DFT results

L10 AgAu [P4/mmm], (110) surface, 10.3 Å film / EAM (force field) / surface energy: 1.04 J/m2